Computed values

gaseous CoO, name: cobalt monoxide | ωB97M-V//ωB97X-D3(BJ) | energy change of the cation on relaxation from the neutral geometry 0.00 eV
low-density amorphous structure of InGaZnO₄ at 5.24 grams per cubic centimetre, Ga atom (bonded to 4 O; 3.62 Å from the defect) at interstitial H (charge -1; as a hydroxyl; nearest metals Zn at 2.7 Å, In at 2.7 Å, Ga at 3.0 Å, Ga at 3.1 Å and In at 3.2 Å) | LAK on r²SCAN geometries (remark: such values missed their lab check; a learned potential made the glass; metals trap two of the electrons, and in HSE06 such forms are almost never as stable as charge +1; includes a lasting rearrangement of the glass) | ⁷¹Ga QCC (C_Q) -8.4 MHz
W segregated at the Σ5 (210)[001] symmetric tilt grain boundary in fcc Cu, one impurity atom per 0.86 nm² | r2SCAN (remark: only its sign was checked against measurements) | change in ideal work of separation per segregant atom, Rice-Wang thermodynamic model, segregant at its most favourable site on either fracture surface (negative if embrittling) -0.14 eV | change in the Griffith work of interfacial separation due to the solute (most stable site on either fracture surface) -0.03 J/m²
diffusion of the pair of substitutional Cu and a vacancy on Ti sites along the Σ5 (310)[001] symmetric tilt grain boundary in rock-salt TiN | r2SCAN (remark: not checked against measurements) | diffusion barrier along [001] 3.00 eV | diffusion barrier along [1-30] 3.07 eV | migration barrier along the easiest direction, referenced to bulk 0.09 eV | migration barrier in the easiest direction minus the bulk's, plus the segregation energy -1.45 eV
OF + F⁻ channel of DEA to gaseous OF₂ | B2GP-PLYP-D3(BJ)//ωB97X-D3(BJ) (remark: not checked against measurements) | 0 K thermochemical limit for the reaction -1.88 eV
a-SiOC (9 at.% C, H-free, Si₄₂C₁₀O₆₄ supercell), reaction Si-O + NH3 → Si-NH2 + H-O of one molecule with one Si-O bond, at a typical Si–O–Si linkage of 129°, breaking bond 1.61 Å, target Si bonded to 4 O, leaving O to 2 Si | r²SCAN+rVV10 (remark: this method missed its lab check on reaction energies; the glass is a bond-switching model; the attacked bond doesn't fully break) | Gibbs energy of reaction Δ_rG (25 °C, all partial pressures 1 bar) 1.37 eV | Gibbs energy of reaction Δ_rG (400 °C, all partial pressures 1 bar) 1.99 eV | Gibbs energy of reaction Δ_rG (900 °C, all partial pressures 1 bar) 2.77 eV
reaction Pt(MeCp)(CH3)2* → Pt(CH3)2* + (MeCp)* on Pt(111) | harmonic transition-state theory on RPBE//rev-vdW-DF2 | log10 k_f(200 °C) in s⁻¹ 11.2 | log10 k_f(300 °C) in s⁻¹ 11.6 | log10 k_f(400 °C) in s⁻¹ 12.0 | lg(k_rev/s⁻¹) at 300 °C, site-normalised, unit coverages 5.3
anatase TiO2 with 2 In for Ti and 2 Cl for O in 8 formula units, lowest arrangement found, stress-free | HSE06 on r²SCAN+rVV10 geometries (remark: the same calculation in r2SCAN+rVV10 missed its lab check; the anatase cell is probably only metastable; these methods wrongly put other TiO2 phases below rutile) | relative energy (rutile = 0) -64.9 meV per formula unit
the reaction RuCp2(g) + 6 O3(g) → Ru(s) + 8 CO2(g) + 2 CO(g) + 5 H2(g) | ωB97M(2) with measured sublimation enthalpies (remark: the same calculation in ωB97M-V missed its lab check) | reaction enthalpy at 298 K -47.32 eV
molybdenum in #229, atomic N adsorbate on the (110)-oriented surface, (5 4 -1) vicinal without reconstruction, 11.5 Å wide terraces separated by steps running along [1-11], step-bound N with bonds to 2 edge Mo and 1 terrace Mo, N–N spacing 8.1 Å along the step | r²SCAN+rVV10 on rescaled PBEsol geometries (remark: not checked against measurements) | ΔE vs. lowest-energy terrace site 0.16 eV
C_Si + H near the 4H-SiC/SiO₂ interface (polar faces), Si-face (0001) 4H-SiC under study at interface 1 with SiO₂, defect depth 5.8 Å in the 4H-SiC | HSE06 (remark: one site in one model; shallow levels aren't counted; the passivant doesn't stay bonded at the defect) | equilibrium defect charge at E_F − E_V = 0, referenced to the 4H-SiC valence band 1 e | thermodynamically stable charge state with the Fermi level at the 4H-SiC CBM -1 e
gas-phase ligand exchange between CoCl₂ and Al(CH₃)₃ to form Co(CH₃)Cl and Al(CH₃)₂Cl | collision-limit rate theory on ωB97M-V//ωB97X-D3(BJ) (remark: not checked against measurements; no saddle was found, and the real rate may be far lower; the pair may be trapped as a complex) | log10 rate constant (upper bound, cm3 molecule-1 s-1, 100 °C, high-P limit) -9.5 | log10 rate constant (upper bound, cm3 molecule-1 s-1, 200 °C, high-P limit) -9.5 | log10 rate constant (upper bound, cm3 molecule-1 s-1, 300 °C, high-P limit) -9.4 | log10 rate constant (upper bound, cm3 molecule-1 s-1, 400 °C, high-P limit) -9.4